{"formula": "Pd2Si", "sg": "I4/mmm", "case": "neutral Si interstitial, under +1.5% of biaxial strain in the (001) plane, 24-atom cell, Si-rich", "xc": "DFT (LDA)", "remark": "doubtful: it includes the strain energy of another functional's geometry", "defect formation energy [eV]": 0.83}
{"formula": "cubic Au3AgMg4", "sg": "Im-3m", "xc": "EAM (force field)", "volume [A^3/atom]": 19.2}
{"formula": "TlI", "sg": "I4/mmm", "case": "neutral I vacancy, under +1% of biaxial strain in the (001) plane, 32-atom cell", "expt.": "undoped TlI (Cmcm): band gap = 2.8 eV", "xc": "DFT-r2SCAN", "remark": "doubtful", "computed largest eigenvalue gap in the neighborhood of the Fermi level [eV]": 2.069}
{"formula": "monoclinic Mo2WTa2", "sg": "C2/m", "case": "(100) face, t_film = 13.0 Å", "xc": "DFT-PBEsol", "DOS within ~0.2 eV of E_F [states/eV per atom]": 0.701}